Calculated properties

r²SCAN gives Cd2Ge3O8 (C2/m) (+2.4% uniaxial strain along [100]) a volume of 12 Å^3/atom. MACE-MPA-0 (machine-learned potential) gives Co2PdFe4 (I4mm) (remark: without LO-TO splitting) an ω_max(Γ) of 246 cm⁻¹.